Simulation summary

Compound & Symmetry & System & Method & Remark & Result \\
\hline
rock-salt lanthanum monosulfide & - & (001) surface, 14.5 Å thick film & PBE+SOC & - & density of states within about 0.2 eV of the Fermi energy 0.470 states/eV per atom \\
CuAlO2 & Pna21 & (100) surface, 10.4 Å film & MACE-MPA-0 (machine-learned potential) & - & surface energy per unit area 0.8 J m-2 \\
MnZnS2 & P3m1, trigonal & Fe_Mn, site fraction 1/9 & LDA & not the ground state; doubtful: the moment doesn't fit the electron count, so bands are partly filled on this k-mesh & total spin magnetic moment of the cell 43.37 μ_B; maximum local spin moment 4.374 μ_B \\
ZrVSe2Te2 & Pm, monoclinic & - & PBE+D3(BJ) & - & average interlayer distance d 6.249 Å \\